Calculated properties

Calculations on a neutral Ti vacancy (VTi) (next to 8 Si and 4 Ta) in orthorhombic ordered Nb0.5Ta0.5TiSi2 (Pmmm) (32-atom cell, chemical potentials of the pure elements) with GGA-PBEsol yield a formation enthalpy of 2.28 eV.
With vdW-DF-C09, we obtain for a neutral W vacancy (VW) (site 1 of 3) in orthorhombic ordered W0.75Mo0.25Te2 (Pmm2) (24-atom cell, chemical potentials of the pure elements) (remark: doubtful: it includes the strain energy of another functional's geometry) a formation enthalpy of 2.39 eV.
Calculations on a neutral S vacancy (VS) (6-fold site) in rhombohedral copper chromium disulfide (R3m) (28-atom cell, chemical potentials of the pure elements) with GGA-PBEsol yield a formation enthalpy of 2.43 eV.
Calculations on a neutral In vacancy (site 2 of 2) in In2GaSb3 (P3m1) (24-atom cell, from the pure elements) with SevenNet-l3i5 (machine-learned potential) yield a formation enthalpy of 1.03 eV.
With GGA-PBE, we obtain for neutral interstitial N (N_i) in monoclinic ordered Ta0.5Nb0.5P2 (Cm) (36-atom cell, chemical potentials of the pure elements) (remark: doubtful: it includes the strain energy of another functional's geometry) a formation enthalpy of 2.43 eV.
Calculations on a neutral Cu interstitial in GeSi9C2 (Pm) (24-atom cell, from the pure elements) with MACE-MPA-0 (machine-learned potential) yield a formation enthalpy of 1.19 eV.
Calculations on a neutral In vacancy (next to 3 As and 1 P) in In8PAs7 (I-42m) (32-atom cell, from the pure elements) with SevenNet-l3i5 (machine-learned potential) yield a formation enthalpy of 1.89 eV.
Calculations on a neutral Te vacancy (VTe) (site 2 of 4) in monoclinic BiSbSeTe2 (Cm) (30-atom cell, chemical potentials of the pure elements) with SevenNet-0+D3(BJ) (machine-learned potential) yield a formation enthalpy of 1.27 eV.
With MACE-MPA-0 (machine-learned potential), we obtain for a neutral Mo vacancy (VMo) in cubic ordered Hf0.5Zr0.5Mo2 (F-43m) (24-atom cell, chemical potentials of the pure elements) a formation enthalpy of 2.50 eV.
With rVV10, we obtain for a neutral Br vacancy (VBr) in matlockite-type bismuth oxybromide (24-atom cell, chemical potentials of the pure elements) a formation enthalpy of 3.20 eV.
Calculations on a neutral Ge vacancy (VGe) in a sheet of GeSb2Se2Te2 (28-atom cell, chemical potentials of the pure elements) with GGA-PBE (remark: doubtful: it includes the strain energy of another functional's geometry) yield a formation enthalpy of 0.88 eV.
Calculations on a neutral C vacancy (VC) in tetragonal hafnium carbide (I4/mmm) (biaxially strained by +1% in the (001) plane, supercell of 32 atoms, hafnium-rich) with optB86b-vdW (remark: doubtful: it includes the strain energy of another functional's geometry) yield a formation enthalpy of -0.54 eV.
Calculations on a neutral Sb vacancy (site 1 of 4) in GaAl2Sb3 (Cm) (36-atom cell, from the pure elements) with PET-OMat-S (machine-learned potential) yield a formation enthalpy of 2.94 eV.
Calculations on a neutral Se vacancy (VSe) (site 1 of 4) in hexagonal ordered W0.75Mo0.25Se2 (P-6m2) (36-atom cell, chemical potentials of the pure elements) with rev-vdW-DF2 yield a formation enthalpy of 3.05 eV.
With revPBE+D3, we obtain for a neutral P-on-Al antisite (site 1 of 2) in AlGaP2 (P-4m2) (24-atom cell, from the pure elements) (remark: doubtful: it includes the strain energy of another functional's geometry) a formation enthalpy of 2.74 eV.
With GGA-PBEsol, we obtain for neutral Nb on the Ta site (NbTa) in trigonal TaNbN (P31m) (27-atom cell, chemical potentials of the pure elements) (remark: doubtful: it includes the strain energy of another functional's geometry) a formation enthalpy of -0.04 eV.
Calculations on neutral Sn on the P site (SnP) in rhombohedral InSnPBr (R3m) (28-atom cell, chemical potentials of the pure elements) with SevenNet-l3i5 (machine-learned potential) yield a formation enthalpy of 0.47 eV.
Calculations on a neutral Se vacancy (site 2 of 3) in WMoSSe3 (P3m1) (24-atom cell, from the pure elements) with DFT-LDA (remark: doubtful: it includes the strain energy of another functional's geometry) yield a formation enthalpy of 3.27 eV.
With GGA-PBEsol, we obtain for a neutral Si-on-Fe antisite (next to 6 Fe, 1 Ge and 6 Si) in Fe4Si3Ge (R3) (32-atom cell, from the pure elements) (remark: doubtful) a formation enthalpy of 1.40 eV.
With AM05, we obtain for neutral Ni on the Zr site (NiZr) in AuBe5-type ZrNi5 (Zr-rich limit, 24-atom supercell) (remark: doubtful: it includes the strain energy of another functional's geometry) a formation enthalpy of 4.54 eV.
Calculations on a neutral C vacancy (VC) (site 3 of 3) in orthorhombic LiBC5 (Amm2) (28-atom cell, chemical potentials of the pure elements) with GGA-PBE yield a formation enthalpy of 5.54 eV.
With PET-OMat-S (machine-learned potential), we obtain for a neutral Mg self-interstitial (Mg_i) in rhombohedral MgScAlO4 (R3m) (biaxial ε∥ = +0.5%, (0001) plane in the ordered lattice's basis, cell size 28 atoms, μi at pure-element values) a formation enthalpy of 4.54 eV.
With DFT-LDA, we obtain for a neutral Ta-on-Ti antisite in Ta2WTiSi4 (Pmm2) (32-atom cell, from the pure elements) (remark: doubtful: it includes the strain energy of another functional's geometry) a formation enthalpy of 0.46 eV.
With GGA-PBEsol, we obtain for neutral interstitial Li (Li_i) in double perovskite strontium aluminum tantalate (Fm-3m) (40-atom cell, chemical potentials of the pure elements) a formation enthalpy of 2.61 eV.